formula & space group & case & functional & remark & result \\
\hline
quartz (SiO2) & P3_221 & nearest-neighbor Sn_Si–P_Si pair, charge 0, spin 1/2, about C1 symmetry, nucleus: O with 1 Si at 1.60 Å and 1 Sn at 2.02 Å, 2.02 Å from the atom with the most spin & HSE06 & - & principal ¹⁷O hyperfine value (smallest in size) -59.1 MHz; principal ¹⁷O hyperfine value (middle in size) -59.4 MHz; principal ¹⁷O hyperfine value (largest in size) -154 MHz; core-polarization part of the isotropic ¹⁷O hyperfine coupling 25.4 MHz \\
decomposition of CH3CH2OH* to CH3CHOH* + H* over Ru(0001) in the presence of coadsorbed cyclopentadienyl (Cp) at 1.9 nm⁻² & - & surface cell area 1.59 nm² & optB88-vdW//rev-vdW-DF2 & not checked against measurements & reaction energy (each species adsorbed separately) -0.03 eV \\
Ge(111), with one H on each top Ge atom & - & etch step (*Ge)SiF3 + HF(g) → *GeH + SiF4(g) (HF breaking the last Si-Ge back bond), 1.25 nm² cell & rev-vdW-DF2//r2SCAN+rVV10 & r2SCAN+rVV10 missed its lab check on barriers & activation barrier (from the adsorbed state) 1.38 eV; transition-state energy (relative to the separated reactants) 1.19 eV; reverse barrier (from the adsorbed products) 2.27 eV \\
RuAl & Pm-3m & randomly placed P atoms on Al sites, 11.8 per 100 lattice sites, or 24% of the Al sites & PBEsol & - & density of states at the Fermi level 0.49 states/(eV atom) \\
pristine surface of amorphous Al2O3 & - & surface O atom (bonded to 2 Al, and to In of the adsorbate; 0.2 Å below the adsorbate-free surface's top heavy atom) beside reacted InMe3 (split into C2H6In (on O) and CH3 (on Al)), θ = 0.90 nm⁻² & r2SCAN+rVV10 & one small patch, and a learned potential made the glass; other products may be lower & shortest bond length O-Al 1.70 Å; longest bond length O-Al 1.87 Å; bond length O-In (to the adsorbate) 2.22 Å \\
Mo3Si & Pm-3n & Cd_i & r2SCAN & not checked against measurements; it pushes an atom of Si off its site & solution energy (against bulk Cd) 8.38 eV \\
Hf0.5Zr0.5O2:(Ge,Ce) in the polar Pca2₁ phase, on 3.12% and 3.12% of cation sites respectively & - & zero external stress, random alloy modelled by one Hf15Zr15GeCeO64 SQS & HSE06 & not checked against measurements & mean optical permittivity 4.57 \\
CaO & Fm-3m & under uniaxial tension along [111], all other stress components relaxed & r2SCAN & - & true tensile stress (at 1% tensile strain) 1.97 GPa; true tensile stress (at 2.5% tensile strain) 4.99 GPa; true tensile stress (at 5% tensile strain) 10.1 GPa; true tensile stress (at 7.5% tensile strain) 15.4 GPa; true tensile stress (at 10% tensile strain) 20.5 GPa; true tensile stress (at 12.5% tensile strain) 25.6 GPa \\
transfer of one chlorine atom from NiCl2* to the surface, leaving NiCl*, on NiAl(110) (Al/Ni-terminated, 3.2 preadsorbed CH3CH(CH2)CH3/nm²) & - & surface cell area 0.94 nm² & rev-vdW-DF2 & - & Ni-Cl distance in the transition state (breaking bond) 2.58 Å; magnitude of the transition state's imaginary frequency (rigid slab) 58 cm-1; net Bader charge on the adsorbate in the transition state -1.60 e; zero-point correction to the forward barrier -0.02 eV \\
Co diffusion along the coherent interface of Cu(111) with two sheets of h-BN & - & near-coincidence 1:1 cell, rotated through 0°, BN layer under 0.7% and 0.7% in-plane strain & RPBE+D4 & the same calculation in r2SCAN missed its lab check; an idealized interface & migration barrier of the pair of substitutional Co and a vacancy on Cu sites (along [-101]) 0.92 eV; migration barrier of the pair of substitutional Co and a vacancy on Cu sites (along [1-21]) 0.92 eV \\
a single In adatom on Al(110) & - & - & r2SCAN+rVV10 & this method missed its lab check on metal adatoms & adsorption energy from the free atom (negative if bound) -3.079 eV \\
metal-insulator-metal stack (amorphous Al2O3, TaN(001) electrodes, O excess of 4.8 atoms/nm²) & - & Al atom (bonded to 5 O at 1.75 to 1.99 Å; bonded to the added O; 3.8 Å into the amorphous Al2O3 from the electrode's outer plane) at interstitial O (2.0 Å into the amorphous Al2O3 from the electrode's outer plane) in a stack & r2SCAN ΔSCF & atoms' shifts narrowly missed their lab check; one small model of the interface; the stack has a lower, rebuilt form; includes a wider rearrangement of the stack; atoms move off their sites; the shift's zero is unsure by a few tenths of an eV; the frozen core made Al's shifts 12% off in test molecules & core-level Al 2p binding-energy shift (relative to the mean line 3 to 5.5 Å from the metal in the amorphous Al2O3 without the defect) -0.77 eV \\